Simulation summary

* Si4O5N2 glass, reaction Si-N + HCl → Si-Cl + H-N of one molecule with one Si-N bond, for a single 1.75 Å bond selected for its low transition-state energy, attacked Si coordinated by 2 O and 2 N, leaving N by 3 Si at 115° and 129° to that bond: rev-vdW-DF2 on r2SCAN+rVV10 geometries (remark: barely checked against measurements; a learned potential made the glass; probably about 0.2 eV too low, to judge by coupled cluster on molecules; the attacked bond doesn't fully break) energy of the transition state with respect to the separated reactants (free molecule and glass) 0.12 eV, barrier height from the molecule's lowest-energy configuration adjacent to the bond 0.56 eV
* TaN (P-6m2, hexagonal), point defect Br_i, Br on the N site with the host atom pushed off it, p(Br2) = 1 bar, assuming no compound formation: RPBE on rescaled r2SCAN geometries (remark: not checked against measurements; the small cell strains the interstitial, raising its energy) log10 of the bromine solubility (atoms per host atom) at 100 °C -161.7, log10 of the bromine solubility (atoms per host atom) at 400 °C -91.9, log10 of the bromine solubility (atoms per host atom) at 800 °C -59.4
* gaseous ZnMe(dmp), name: (3-dimethylaminopropyl)(methyl)zinc: G0W0@ωB97X-D3(BJ)//ωB97X-D3(BJ) electron binding energy of occupied level 1, numbered downward from the highest with degenerate levels taken together 8.4 eV
* bimolecular gas-phase insertion step SiHCl + BBr3 → BBr2SiHBrCl: ωB97M-V//ωB97X-D3(BJ) ΔH of reaction at 298 K -195.5 kJ/mol, Gibbs free energy of reaction at 100 °C and 1 bar -137.7 kJ/mol, Gibbs free energy of reaction at 200 °C and 1 bar -121.1 kJ/mol, Gibbs free energy of reaction at 300 °C and 1 bar -104.6 kJ/mol, Gibbs free energy of reaction at 400 °C and 1 bar -88.0 kJ/mol
* clean anatase TiO2(101), C atom (bonded to H, O and 2 C) of intact adsorbed iPrOH, at a coverage of 0.86/nm²: HSE06 ΔSCF on r2SCAN+rVV10 geometries (remark: not checked against measurements) shift in C 1s binding energy relative to the C with H, O and 2 C neighbours in gaseous iPrOH -0.08 eV
* gaseous MoCl4(PMe3)2, name: tetrachlorobis(trimethylphosphine)molybdenum: binary-encounter-Bethe (BEB) theory on Hartree-Fock orbitals with an ωB97M-V threshold (remark: not checked against measurements; its ionization threshold is unsure) k_ion (Maxwellian electrons, k_BT = 2 eV) 1.1e-15 m³/s
* AlCl3(ads) on (Al,Rh)-terminated RhAl(110) with preadsorbed Al (15.8 nm⁻²), supercell area of 1.01 nm²: rev-vdW-DF2 (remark: this method missed its lab check on clean surfaces; the surface itself rearranges) adsorption energy (negative values indicate binding) -1.99 eV
* zinc-blende ZnS, point defect S_Zn, total magnetic moment 0 μB for q = +2 and 1 μB for q = +1: HISS + one-dimensional multiphonon theory with HSE06 coupling (remark: the spin is unsure; a lower electronic state was found; depends on where the coupling is taken; such values missed their lab check badly, and real capture can be far faster) hole capture cross-section σ_p at 300 K via direct multiphonon emission, defect charge q = +1 before capture 1.4e-17 cm²
* Pt(MeCp)Me3 adsorbed on a free monolayer of WS2, adsorbed as the whole molecule, 0.72 per square nanometre: r2SCAN+rVV10 shortest nonbonded distance from H of the adsorbed species to S of the substrate surface 2.83 angstrom
* amorphous InZnO_x (In/Zn = 5/1), O atom (bonded to 4 In at 2.07 to 2.23 Å), quenched structure 3, no defects: HSE06 on r2SCAN geometries (remark: such values missed their lab check; a learned potential made the glass; the sign means little, as η is near 1) C_Q(¹⁷O) -1.54 MHz
* Zr at the symmetric [1-100] tilt grain boundary with (11-24) boundary plane in hcp Ru, 0.65 nm² per solute atom: DFT (PBEsol) (remark: the same calculation in r2SCAN missed its lab check) solute segregation energy to the lowest-energy site from a substitutional site in bulk Ru (negative if bound) -1.20 eV
* fluorinated α-Al2O3(0001), with 15.3 F per nm², ligand transfer F* + AlCl2(CH3) → Cl* + AlFCl(CH3), which hands Cl to a top Al atom (originally bonded to 3 O and 3 F), 1.37 nm² cell: r2SCAN+rVV10 ZPE correction to the activation energy from the adsorbed state 0.00 eV, zero-point vibrational energy correction to the TS energy, with separated reactants as the zero of energy 0.03 eV, ZPE correction to E_ads before reaction 0.03 eV
* zircon-type ZrSiO4, Y_Zr–N_O, charge 0, spin 1, about Cs symmetry, nucleus: O with 1 Si at 1.60 Å and 2 Zr at 2.14 to 2.28 Å, 2.7 Å from the atom with the most spin, mean of 2 alike: r2SCAN on HSE06 geometries (remark: the sign means little, as η is near 1) e²qQ/h for ¹⁷O -2.19 MHz
* gaseous RuOBr, name: bromooxoruthenium: binary-encounter-Bethe (BEB) theory on Hartree-Fock orbitals with an ωB97M-V threshold (remark: not checked against measurements; its ionization threshold is unsure; a ground state's spin is unsure) k_ion (Maxwellian electrons, k_BT = 2 eV) 3.3e-16 m³/s
* Ta4N5 (I4/m, tetragonal), V_Ta–O complex, 3 Ta and 1 N around the O atom, N of the host moved out of lattice position: RPBE on rescaled r2SCAN geometries (remark: not checked against measurements) interstitial O–vacancy binding energy without zero-point correction (positive = attractive) 0.91 eV, trapping energy of interstitial oxygen at the vacancy (positive if trapping is favourable, including r2SCAN zero-point energy) 0.95 eV
* CaMgSi2O6 glass, reaction Si-O + HF → Si-F + H-O of one molecule with one Si-O bond, after reaction, 1.67 Å bond chosen as representative, attacked SiO_4 site, leaving O bound to 2 Si and 1 Ca at 88° and 111° to the reacting bond: r2SCAN+rVV10 (remark: a learned potential made the glass; other bonds change too) partial charge of the attacked silicon from Bader analysis 3.20 e, AIM charge on the departing oxygen atom -1.51 e, atoms-in-molecules (AIM) net charge of the molecule's fluorine -0.88 e, q_Bader(transferred H) 0.68 e
* short-circuited Mo(110)/HfO2(001)/Mo(110) capacitor with a polar Pca2_1 film, 8 cation planes thick, bcc Mo strained to fit the film, abrupt single-domain model, polarization counted from cubic fluorite, with 1/2 O removed and 1/2 N added for each outermost cation at its top interface, polarized away from the top interface, planes counted from the interface that the polarization points away from: r2SCAN+rVV10 (remark: not checked against measurements) cation ⟨q_Bader⟩ in cation layer 1 2.44 e, cation ⟨q_Bader⟩ in cation layer 2 2.65 e, cation ⟨q_Bader⟩ in cation layer 3 2.66 e, cation ⟨q_Bader⟩ in cation layer 4 2.66 e, cation ⟨q_Bader⟩ in cation layer 5 2.66 e, cation ⟨q_Bader⟩ in cation layer 6 2.66 e
* α-GaN, Be_i–P_N, charge +1, spin 1/2, about Cs symmetry, nucleus: Ga with 4 N at 1.93 to 1.94 Å, 4.57 Å from the atom with the most spin: r2SCAN on HSE06 geometries (remark: this charge is never the stable one; the isotropic part lacks core polarization; in a test radical the isotropic part was over 25% off the all-electron value) ⁶⁹Ga isotropic hyperfine coupling 64.6 MHz, axial hyperfine coupling constant b of ⁶⁹Ga (with A∥ = a + 2b) 2.46 MHz
* (111)-oriented diamond with hydrogen termination (one H per topmost C), those unreacted C-H bonds that were held in place (15 per cell) around the step C-H* + HfCl4 → C-HfCl3* + HCl, 0.9 nm² surface cell: finite-field PBEsol (remark: not checked against measurements; each bond is taken as a local mode) total integrated IR intensity of their stretching bands before the step (out-of-plane polarization) 191 km/mol
* gaseous CrO2Et2⁻, doublet, anion of: diethyldioxochromium: ωB97X-D3(BJ) Hirshfeld partial charge on chromium 0.54 e, per-atom O Hirshfeld charge -0.48 e, Hirshfeld charge q(Et) of each ethyl ligand -0.29 e, Hirshfeld spin population on the Cr atom 1.04, Hirshfeld spin population ρ_spin of each O -0.04, Hirshfeld spin population on each ethyl ligand 0.01
* Cu (Fm-3m), adsorbed atomic Br on the (111) surface, unreconstructed, with the A step (close-packed, with a square microfacet), on the vicinal (557) surface with terraces 12.4 Å wide, one Br per 7.6 Å of step, with Br at the step, in an hcp hollow, bonded to 2 Cu of the step's edge and 1 Cu of the terrace: DFT (PBEsol) vertical distance above the unrelaxed step edge 1.89 angstrom, in-plane offset Δx from the unrelaxed step edge in the step-down direction -0.41 angstrom, shortest bromine-copper distance 2.40 angstrom
* zircon-type HfSiO4, Si_Hf–N_O, charge -2, spin 1/2, about C1 symmetry, nucleus: O with 1 Si at 1.60 Å and 1 Hf at 2.11 Å, 2.5 Å from the atom with the most spin: hybrid DFT (HSE06) principal component of A(¹⁷O) with the smallest absolute value -65.4 MHz, intermediate-magnitude principal value of the ¹⁷O hyperfine tensor -65.5 MHz, ¹⁷O principal hyperfine coupling constant (largest in magnitude) -81.8 MHz, A_iso^core(¹⁷O) 3.21 MHz
* gaseous BrNO, name: nitrosyl bromide: binary-encounter-Bethe (BEB) theory on G0W0 levels//ωB97X-D3(BJ) (remark: not checked against measurements) total EI cross section (12 eV) 0.461 Å², total EI cross section (15 eV) 1.56 Å², total EI cross section (20 eV) 3.05 Å², total EI cross section (30 eV) 5.28 Å², total EI cross section (50 eV) 7.07 Å², total EI cross section (70 eV) 7.43 Å²
* reaction SiH3CH3* → CH3* + SiH3* on Ni-terminated δ-Ni2Si(100) (axes b < a < c) precovered with 2.9 PF3 per nm², supercell area of 1.05 nm²: rev-vdW-DF2 (remark: this method missed its lab check on clean surfaces' barriers; the barrier may be too high, as the path starts above the reactants' lowest state; the layer rearranges into a higher form than its reference, and a lower one may exist; the clean surface's value is doubtful) coverage-induced shift of the transition-state energy from its clean-surface value, both relative to the gas phase 0.49 eV